[PET-MAD-S 1.6 (machine-learned potential)] delafossite silver aluminium oxide (11-20) (space group No. 166), 8.7 Å thick film: surface energy σ = 1.36 J/m^2
[LDA] ilmenite sodium metaantimonate (11-20) (space group No. 148), 10.7 Å thick film (remark: doubtful: it includes the strain energy of another functional's geometry): surface energy σ = 1.29 J/m^2
[PBE+D3(BJ)] rhombohedral InSbTe3 (space group No. 160): ΔHf = -0.19 eV per atom
[PBEsol] monoclinic Ni2Pt2SiGe3 (space group No. 6), neutral platinum vacancy (next to 4 Ge, 4 Ni and 2 Si), 32-atom host supercell: DOS near EF (about ±0.4 eV) = 0.326 states/eV per atom
[LDA] tetragonal InScYN3 (110) (space group No. 107), 4.7 Å thick film: electron affinity = 3.37 eV
[PBE0] hexagonal BeNaSb (space group No. 194), neutral antimony vacancy, (0001)-oriented, in-plane biaxial strain of -1.6%, supercell size 24 atoms: maximum site-projected spin moment = 0.084 Bohr magnetons
[PBE] TiP-type ZrAs (space group P63/mmc), neutral As-on-Zr antisite, 32-atom cell: average displacement of first-nearest-neighbor atoms away from the defect site = -0.014 Å, maximum host-atom displacement Δr_max = 0.123 Å
[PBE] SnHf3S4Se2Te2, nanosheet: mixing energy relative to isostructural Sn2S2SeTe and Hf2S2SeTe sheets = 13.37 meV/atom
[PBEsol] orthorhombic PdNbSi (001) (space group No. 62), 11.1 Å thick film: work function φ = 4.32 eV
[HSE06] Ga2SeS, nanosheet (remark: doubtful): electron affinity = 3.47 eV
[PBE+D3] triclinic Bi3Sb3Se4Te5 (space group No. 1), phosphorus dopant on a selenium site (next to 3 Bi), substitution level 1/8 (remark: doubtful: it includes the strain energy of another functional's geometry): substitution energy E_sub = 1.39 eV
[SevenNet-l3i5 (machine-learned potential)] orthorhombic SnGeSi4 (010) (space group No. 44), 4.0 Å slab, dangling bonds saturated with H: surface energy γ relative to the bulk crystal and gas-phase H2 = 0.245 J/m^2